First-principles data

* BaZnSbH in P3m1: r²SCAN shifted to the HSE06 gap calculated excess of the optical onset over the energy gap 0.34 eV, photon energy at which the direct absorption coefficient reaches 10 μm⁻¹ 2.14 eV, optical absorption coefficient for vertical transitions at a wavelength of 589 nm 5.8 per μm, ideal solar conversion efficiency of a 0.5 micron thick PV cell without phonon-assisted absorption 18.1 %
* rhombohedral NaCa3RuO6 in R-3c, #167: r2SCAN V_zz at the Na nucleus -1.43 ×10²¹ V/m², asymmetry parameter η of the Na EFG tensor 0.00, size of the Na NMR quadrupolar coupling C_Q 3.60 MHz, highest zero-field quadrupole resonance frequency of the Na nuclei 1.80 MHz, V_zz at the Ca nucleus -2.36 ×10²¹ V/m², asymmetry parameter η of the Ca EFG tensor 0.42
* YRuRh in Imma: r2SCAN volume per atom 17.6 Å³/atom
* triclinic C14H16CdN10O8 in P-1, #2: r²SCAN+rVV10 mean Cd Bader volume 15.7 Å^3, mean C Bader volume 8.6 Å^3, mean O Bader volume 18.1 Å^3, mean N Bader volume 13.2 Å^3, mean H Bader volume 3.3 Å^3
* monoclinic Sc2TiNbN4 in P2/m, #10: r2SCAN ρλ figure of merit along the worst transport axis 12.8 ×10⁻¹⁶ Ω m²
* trigonal KLiTcF6 in P-31c, #163: r2SCAN volume per atom 15.3 Å³/atom
* La6YAl2 in C2/m: r2SCAN plasma frequency 2.00 eV, √⟨v_F²⟩ 2.52 ×10⁵ m/s, bulk resistivity × electron mean free path 34.0 ×10⁻¹⁶ Ω m², lowest plasma frequency ω_p 1.20 eV, maximum Drude plasma frequency 2.78 eV, best-axis ρλ 19.1 ×10⁻¹⁶ Ω m²
* orthorhombic Cs2ZnGe2O6 in C222_1, #20: r2SCAN energy spacing of the two uppermost valence bands 0.00 eV
* monoclinic RbKBeBr4 in P2_1/m, #11: r²SCAN+rVV10 energy spacing of the two uppermost valence bands 0.01 eV
* monoclinic niobium(V) oxide (Nb2O5) in P2_1/m, #11: r²SCAN+rVV10 shifted to the HSE06 gap long-wavelength refractive index 2.21, electronic dielectric constant 4.88, n(589 nm) 2.27, birefringence in the long-wavelength limit 0.199, birefringence at 589 nm 0.209, Abbe number V_d 26 [experimental value: Nb2O5 (B, C2/c): refractive index = 2.64 (at 632.8 nm)]
* Ti2V3Cr in R-3m: r2SCAN minimum vanadium–chromium bond distance d_min 2.46 Å, minimum titanium–vanadium bond distance d_min 2.87 Å
* tetragonal PrSbTe in P4/nmm, #129: r²SCAN+rVV10 5d orbital population per Pr atom (occupied states) 2.1, 5s orbital population per Sb atom (occupied states) 1.7, centroid of the occupied Sb 5s PDOS (E_F = 0) -9.06 eV, 5p orbital population per Sb atom (occupied states) 3.3, centroid of the occupied Sb 5p PDOS (E_F = 0) -2.58 eV, 5s orbital population per Te atom (occupied states) 1.7